Simulation summary

With DFT-r2SCAN, we obtain for Al-on-Mo substitution at the tetragonal-MoSi₂(110)/α-quartz-SiO₂(0001) coincidence interface, O-terminated on the SiO₂ side (one solute atom per 1.59 nm², matched at 9:7 surface cells, rotated by 19°, SiO2 strained by 4.4% and 4%) (remark: not checked against measurements; an idealized interface, with no sites tried inside the SiO2; the partner has distorted) a segregation energy from a substitutional site in bulk MoSi2 (negative if bound) (most stable site) of -4.73 eV.

With DFT-r2SCAN, we obtain for Ti substituting for Mo at the coincidence interface of tetragonal MoSi₂(110) with bcc Ta(110) (one solute atom per 1.06 nm², matched at 3:7 surface cells, rotated by 24.7°, Ta strained by 1.4% and -3.1%) (remark: not checked against measurements; an idealized interface, with no sites tried inside the Ta) a segregation energy from a substitutional site in bulk MoSi2 (negative if bound) (most stable site) of -0.36 eV.